Computed values

Within LC-ωPBE, Sr₄Pb₄S₄TeSe₃ (No. 160) is found to have a calculated electronic band gap of 6.46 eV.
Within r2SCAN+D4, a (100) slab of MgZn₂S₂Te (No. 44) (6.0 Å film) is found to have a calculated electronic band gap of 2.08 eV.
A (100) slab of Ga₃AlP₃As (No. 25) (9.7 Å film) was studied in SCAN+rVV10, where its calculated electronic band gap equals 1.11 eV.
The (100) surface of RbSrCl2Br (P4/mbm) (11.4 Å film) was studied in PBEsol+D3(BJ), where its calculated electronic band gap equals 4.29 eV.